Computed values

r2SCAN + spin-orbit coupling predicts that conduction electrons in ZnGeAsP [No. 24] has a Seebeck coefficient at 300 K (doping 1e+18 per cm³) of -440 μV/K, a Seebeck coefficient at 300 K (doping 1e+19 per cm³) of -258 μV/K, a Seebeck coefficient at 300 K (doping 1e+20 per cm³) of -127 μV/K and a Seebeck coefficient at 300 K (doping 1e+21 per cm³) of -49 μV/K.
r2SCAN + spin-orbit coupling gives electrons in PtP2O6F2 [P-3] (remark: The electrons are so heavy that they may hop rather than move in bands, which the calculation assumes) a Seebeck coefficient at 300 K (doping 1e+18 per cm³) of -834 μV/K, a Seebeck coefficient at 300 K (doping 1e+19 per cm³) of -636 μV/K, a Seebeck coefficient at 300 K (doping 1e+20 per cm³) of -437 μV/K and a Seebeck coefficient at 300 K (doping 1e+21 per cm³) of -239 μV/K.
r2SCAN + spin-orbit coupling gives conduction electrons in B2 ZnZr (remark: The undoped crystal's own electrons and holes change the coefficient by 10 μV/K or more up to 10²⁰ per cm³ at 300 K, up to 10²¹ at 600 K and up to 10²¹ at 900 K, and the second set's often at heavier doping and lower temperature too. Those values, of which some even have their sign reversed, hang on the overlap, and on giving electrons and holes the same relaxation time. HSE06 gives these bands no gap) a Seebeck coefficient at 300 K (doping 1e+18 per cm³) of 19 μV/K, a Seebeck coefficient at 300 K (doping 1e+19 per cm³) of 18 μV/K, a Seebeck coefficient at 300 K (doping 1e+20 per cm³) of 11 μV/K and a Seebeck coefficient at 300 K (doping 1e+21 per cm³) of -40 μV/K.
HSE06 + spin-orbit coupling gives mobile holes (h⁺) in SnHPO₃ [No. 9] a Seebeck coefficient at 300 K (doping 1e+18 per cm³) of 567 μV/K, a Seebeck coefficient at 300 K (doping 1e+19 per cm³) of 370 μV/K, a Seebeck coefficient at 300 K (doping 1e+20 per cm³) of 180 μV/K and a Seebeck coefficient at 300 K (doping 1e+21 per cm³) of 48 μV/K.
HSE06 + spin-orbit coupling gives conduction electrons in BiSrO₃ [No. 12] a Seebeck coefficient at 300 K (doping 1e+18 per cm³) of -358 μV/K, a Seebeck coefficient at 300 K (doping 1e+19 per cm³) of -173 μV/K and a Seebeck coefficient at 300 K (doping 1e+20 per cm³) of -68 μV/K.
r2SCAN + spin-orbit coupling predicts that conduction electrons in HoOCl [No. 129] has a Seebeck coefficient at 300 K (doping 1e+18 per cm³) of -515 μV/K, a Seebeck coefficient at 300 K (doping 1e+19 per cm³) of -318 μV/K, a Seebeck coefficient at 300 K (doping 1e+20 per cm³) of -139 μV/K and a Seebeck coefficient at 300 K (doping 1e+21 per cm³) of -61 μV/K.
HSE06 + spin-orbit coupling gives conduction electrons in MgCaSr₂Se₄ [No. 10] a Seebeck coefficient at 300 K (doping 1e+18 per cm³) of -455 μV/K, a Seebeck coefficient at 300 K (doping 1e+19 per cm³) of -265 μV/K, a Seebeck coefficient at 300 K (doping 1e+20 per cm³) of -114 μV/K and a Seebeck coefficient at 300 K (doping 1e+21 per cm³) of -33 μV/K.
r2SCAN + spin-orbit coupling predicts that conduction electrons in NbLi₇O₆ [No. 146] (remark: The electrons are so heavy that they may hop rather than move in bands, which the calculation assumes) has a Seebeck coefficient at 300 K (doping 1e+18 per cm³) of -776 μV/K, a Seebeck coefficient at 300 K (doping 1e+19 per cm³) of -577 μV/K, a Seebeck coefficient at 300 K (doping 1e+20 per cm³) of -380 μV/K and a Seebeck coefficient at 300 K (doping 1e+21 per cm³) of -190 μV/K.
r2SCAN + spin-orbit coupling predicts that conduction electrons in CoSbP [No. 14] (remark: The undoped crystal's own electrons and holes change the coefficient by 10 μV/K or more up to 10¹⁸ per cm³ at 300 K, up to 10²⁰ at 600 K and up to 10²⁰ at 900 K, and the second set's often at heavier doping and lower temperature too. Those values, of which some even have their sign reversed, hang on the gap, and on giving electrons and holes the same relaxation time. r2SCAN usually makes a gap too narrow. HSE06 gives these bands a gap of 0.28 eV) has a Seebeck coefficient at 300 K (doping 1e+18 per cm³) of -159 μV/K, a Seebeck coefficient at 300 K (doping 1e+19 per cm³) of -343 μV/K, a Seebeck coefficient at 300 K (doping 1e+20 per cm³) of -178 μV/K and a Seebeck coefficient at 300 K (doping 1e+21 per cm³) of -96 μV/K.
HSE06 + spin-orbit coupling predicts that holes in Mg2Si2AsP3 [C2] has a Seebeck coefficient at 300 K (doping 1e+18 per cm³) of 408 μV/K, a Seebeck coefficient at 300 K (doping 1e+19 per cm³) of 229 μV/K, a Seebeck coefficient at 300 K (doping 1e+20 per cm³) of 139 μV/K and a Seebeck coefficient at 300 K (doping 1e+21 per cm³) of 88 μV/K.
HSE06 + spin-orbit coupling gives mobile holes (h⁺) in Ag₂SiS₃ [No. 36] a Seebeck coefficient at 300 K (doping 1e+18 per cm³) of 544 μV/K, a Seebeck coefficient at 300 K (doping 1e+19 per cm³) of 346 μV/K, a Seebeck coefficient at 300 K (doping 1e+20 per cm³) of 156 μV/K and a Seebeck coefficient at 300 K (doping 1e+21 per cm³) of 40 μV/K.
HSE06 + spin-orbit coupling predicts that conduction electrons in SnAgLa₃S₇ [No. 173] has a Seebeck coefficient at 300 K (doping 1e+18 per cm³) of -547 μV/K, a Seebeck coefficient at 300 K (doping 1e+19 per cm³) of -351 μV/K, a Seebeck coefficient at 300 K (doping 1e+20 per cm³) of -170 μV/K and a Seebeck coefficient at 300 K (doping 1e+21 per cm³) of -63 μV/K.
r2SCAN + spin-orbit coupling predicts that conduction electrons in 2H-NbLiS₂ [No. 194] (remark: The undoped crystal's own electrons and holes change the coefficient by 10 μV/K or more up to 10¹⁹ per cm³ at 900 K, and the second set's often at heavier doping and lower temperature too. Those values hang on the gap, and on giving electrons and holes the same relaxation time. r2SCAN usually makes a gap too narrow. HSE06 gives these bands a gap of 1.13 eV) has a Seebeck coefficient at 300 K (doping 1e+18 per cm³) of -583 μV/K, a Seebeck coefficient at 300 K (doping 1e+19 per cm³) of -386 μV/K, a Seebeck coefficient at 300 K (doping 1e+20 per cm³) of -198 μV/K and a Seebeck coefficient at 300 K (doping 1e+21 per cm³) of -69 μV/K.
r2SCAN + spin-orbit coupling predicts that conduction electrons in LaF₃ [No. 185] (remark: The electrons are so heavy that they may hop rather than move in bands, which the calculation assumes) has a Seebeck coefficient at 300 K (doping 1e+18 per cm³) of -824 μV/K, a Seebeck coefficient at 300 K (doping 1e+19 per cm³) of -626 μV/K, a Seebeck coefficient at 300 K (doping 1e+20 per cm³) of -427 μV/K and a Seebeck coefficient at 300 K (doping 1e+21 per cm³) of -227 μV/K.
r2SCAN + spin-orbit coupling predicts that mobile holes (h⁺) in AuYBa₂O₆ [No. 225] has a Seebeck coefficient at 300 K (doping 1e+18 per cm³) of 720 μV/K, a Seebeck coefficient at 300 K (doping 1e+19 per cm³) of 522 μV/K, a Seebeck coefficient at 300 K (doping 1e+20 per cm³) of 325 μV/K and a Seebeck coefficient at 300 K (doping 1e+21 per cm³) of 143 μV/K.
HSE06 + spin-orbit coupling predicts that mobile holes (h⁺) in AlPtTa [No. 216] has a Seebeck coefficient at 300 K (doping 1e+18 per cm³) of 588 μV/K, a Seebeck coefficient at 300 K (doping 1e+19 per cm³) of 390 μV/K, a Seebeck coefficient at 300 K (doping 1e+20 per cm³) of 198 μV/K and a Seebeck coefficient at 300 K (doping 1e+21 per cm³) of 46 μV/K.